First-principles data

Compound, Symmetry, Case, Functional, Remark, Result
α-quartz silica, -, "point defect Re_Si, charge -1, spin 2, about C2 symmetry, nucleus: Si with 4 O at 1.58 to 1.63 Å, 3.18 Å from the atom with the most spin, mean of 2 alike", HSE06, the ground state is unsure, local spin population from Voronoi analysis 0.010 electrons; site-projected net spin of s character (PAW sphere) 0.003 electrons; l = 1 component of the spin population in the atom's PAW sphere 0.004 electrons; d contribution to the site's PAW-sphere spin magnetisation 0.004 electrons
diamond cubic silicon, -, "Au_Si-Fᵢ pair, charge +1, spin 1/2, about Cs symmetry, nucleus: Si with 4 Si at 2.35 to 2.36 Å, 3.69 Å from the atom with the most spin, mean of 2 alike", r²SCAN on HSE06 geometries, -, local spin population from Voronoi analysis 0.022 electrons
wurtzite GaN, P63mc, "Mn on Ga's site, charge +2, spin 1, about C3v symmetry, nucleus: Mn with 4 N at 1.81 Å, part of the defect and with the most spin", HSE06, -, local spin population from Voronoi analysis 2.256 electrons; site-projected net spin of s character (PAW sphere) 0.017 electrons; l = 1 component of the spin population in the atom's PAW sphere -0.010 electrons; d contribution to the site's PAW-sphere spin magnetisation 2.220 electrons
4H-SiC, P63mc, "Si on C's site, 4H polytype, charge +1, spin 1/2, on the quasi-cubic site of C, about C1 symmetry, nucleus: Si with 3 C at 1.85 to 1.88 Å and 1 Si at 2.20 Å, 2.2 Å from the atom with the most spin", r²SCAN on HSE06 geometries, -, local spin population from Voronoi analysis 0.069 electrons
monoclinic zirconia, #14, "C_O-Hᵢ pair, charge 0, spin 1/2, on the O site with 3 Zr at a mean 2.09 Å, about C1 symmetry, nucleus: O with 4 Zr at 2.17 to 2.31 Å, 2.91 Å from the atom with the most spin", r²SCAN on HSE06 geometries, this charge is never the stable one, local spin population from Voronoi analysis 0.023 electrons
wurtzite aluminum nitride, -, "O_N-Vac_Al pair, charge 0, spin 1, about Cs symmetry, nucleus: Al with 4 N at 1.87 to 1.89 Å, 1.87 Å from the atom with the most spin, mean of 2 alike, the lower in isotropic coupling's size of 2 such", HSE06, -, local spin population from Voronoi analysis -0.001 electrons; site-projected net spin of s character (PAW sphere) -0.003 electrons; l = 1 component of the spin population in the atom's PAW sphere -0.005 electrons; d contribution to the site's PAW-sphere spin magnetisation 0.004 electrons
monoclinic hafnium oxide, #14, "point defect Tiᵢ, charge -1, spin 1/2, about C1 symmetry, nucleus: Hf with 7 O at 2.10 to 2.28 Å and 1 Ti at 2.58 Å, 2.58 Å from the atom with the most spin", HSE06, -, local spin population from Voronoi analysis 0.230 electrons; site-projected net spin of s character (PAW sphere) 0.003 electrons; l = 1 component of the spin population in the atom's PAW sphere 0.006 electrons; d contribution to the site's PAW-sphere spin magnetisation 0.187 electrons
zinc-blende gallium arsenide, -, "point defect F_As, charge +1, spin 1/2, about Cs symmetry, nucleus: Ga with 3 As at 2.40 to 2.42 Å, 4.21 Å from the atom with the most spin", r²SCAN on HSE06 geometries, this charge is never the stable one, local spin population from Voronoi analysis 0.077 electrons